Computed values

When monoclinic Li2O4Rb2Th (C2/m, monoclinic) (+1.5% equibiaxial strain in (010)) is calculated with DSH, the calculated Eg^dir is 6.793 eV.

When monoclinic S2Se2Sr5Te (Cm, monoclinic) is calculated with PET-MAD-S 1.6 (machine-learned potential), the S-wave velocity of the polycrystalline material is 2.626 km/s and the θD^el is 276.4 K.

When tetragonal ordered BeS0.5Se0.5 (P-4m2, tetragonal) (under 1.5 GPa pressure) is calculated with GGA-PBEsol, the average volume per atom is 15.2 Å³/atom.

When monoclinic AgBaBr3 (C2/m, monoclinic) is calculated with HSE, the calculated band gap is 4.07 eV.

We ran r²SCAN on CsLiSO4 (F-43m) and found that its ΔHf is -2.10 eV/atom.

We ran PBEsol+DMFT on Zr2VN3 (Amm2) and found that its maximum long-time d-shell magnetic moment in the paramagnetic phase is 0.371 Bohr magnetons, its largest instantaneous d-shell magnetic moment is 1.721 Bohr magnetons and its mass enhancement factor is 1.238.

When RaAl2Br6 (R3) is calculated with HSE06+D3(BJ), the C33 is 20.69 GPa, the C44 is 4.34 GPa and the VRH Poisson's ratio is 0.358.

We ran GGA-PBEsol on rhombohedral AlNaS2 (R3m, rhombohedral) and found that its harmonic mean of the directional hole effective masses is 0.747 m_e, its arithmetic mean of the Voigt and Reuss shear moduli is 34.15 GPa, its aggregate Young's modulus Y (VRH) is 86.66 GPa, its C11 is 136.4 GPa and its C12 is 43.45 GPa.

When BaCaO4 (C2/m) is calculated with HSE, the calculated band gap is 4.31 eV.

We ran HSE12s on L10 IrTa and found that its θD^el is 330.5 K.

When tetragonal Cu2MoNi (P4/mmm, tetragonal) is calculated with HSE (remark: doubtful: a missing or small moment may come from starting with too little spin, or none), the density of states N(E) averaged over approximately EF ± 0.2 eV is 0.750 states/eV per atom, the mean Fermi speed is 4.140 10⁵ m/s, the C11 is 250.7 GPa, the C12 is 240.0 GPa, the C13 is 107.3 GPa and the C33 is 255.7 GPa.

We ran HSE06+BSE on trigonal BaN2O8Zr (P-3m1, trigonal) and found that its ground-state direct-exciton binding energy is 0.903 eV and its n(589 nm) with excitonic effects is 1.919.